First-principles data

1. Ru-Co-Cu-Al compound Ru2CoCuAl8 in P4/mmm, neutral N interstitial defect, relative to the pure elements, supercell of 24 atoms: SevenNet-0 (machine-learned potential) E_f -0.43 eV
2. Na2PdC2 (sodium palladium carbide) in P-3m1, neutral Na self-interstitial, relative to the pure elements, supercell of 30 atoms: DFT-PBE (remark: doubtful: it includes the strain energy of another functional's geometry) E_f 0.21 eV
3. B2 RuAl in Pm-3m, neutral C interstitial, 32-atom cell, Ru-rich: DFT-PBE E_f 1.18 eV
4. C in R-3m, neutral lattice vacancy (site 1 of 2), relative to the pure elements, supercell of 36 atoms: SCC-DFTB+LJ (tight binding) (remark: doubtful: it includes the strain energy of another functional's geometry) E_f 8.15 eV
5. TaNbS2Se2 in P-6m2, neutral Se vacancy, relative to the pure elements, supercell of 24 atoms: DFT (LDA) (remark: doubtful: it includes the strain energy of another functional's geometry) E_f 2.66 eV
6. PtTe2 (platinum telluride) in P-3m1, neutral H interstitial defect, 27-atom cell, Te-rich growth conditions: r2SCAN+rVV10 (remark: doubtful: it includes the strain energy of another functional's geometry) E_f 0.96 eV
7. ordered Ga0.25Al0.75N in P3m1, neutral Al vacancy (site 2 of 3), relative to the pure elements, supercell of 32 atoms: DFT (LDA) E_f 9.98 eV
8. Nb2CN in R-3m, neutral N vacancy, relative to the pure elements, supercell of 28 atoms: MACE-MPA-0 (machine-learned potential) E_f 1.28 eV
9. ZrTa2C3 (zirconium tantalum carbide) in Pmmm, neutral C vacancy (site 1 of 4), relative to the pure elements, supercell of 24 atoms: DFT-r2SCAN (remark: doubtful: it includes the strain energy of another functional's geometry) E_f 0.95 eV
10. spinel ZnGa2O4 in Fd-3m, neutral Zn vacancy, 28-atom cell, from the pure elements: DFT-PBE (remark: doubtful: it includes the strain energy of another functional's geometry) E_f 6.24 eV
11. ordered Sc0.6In0.4N in R-3m, neutral N vacancy (next to 6 In), relative to the pure elements, supercell of 30 atoms: optB88-vdW (remark: doubtful: it includes the strain energy of another functional's geometry) E_f 1.74 eV
12. HfZr3CN3 in Amm2, neutral N-on-C antisite, 32-atom cell, from the pure elements: DFT-PBE (remark: doubtful: it includes the strain energy of another functional's geometry) E_f -1.59 eV